DFT results

We ran r2SCAN+rVV10 on TaKSe$_{3}$ [Pnma] and found that its net magnetization is 0.00 μ_B/atom. We ran DFT-r2SCAN on Zn$_{2}$PtY [Cmcm] and found that its volume per atom is 18.2 Å^3/atom. We ran DFT-r2SCAN on CrLaOS$_{2}$ [Pnma] and found that its maximum magnetic moment on an individual atom is 2.42 μB, its magnetization is 0.40 T and its min(E$_{non}$-FM) − E$_{FM}$ is 1 meV per magnetic atom. When cubic Laves phase Co$_{2}$Y [Fd$\bar{3}$m] is calculated with DFT-r2SCAN, the maximum magnetic moment on an individual atom is 1.52 μB, the magnetization is 0.51 T, the absolute spin polarisation at the Fermi level is 72 % and the min(E$_{non}$-FM) − E$_{FM}$ is 35.6 meV per magnetic atom. Experimentally, Co2Y (amorphous) has a saturation moment per atom of 1.07 μB (approximate, moment per Co atom).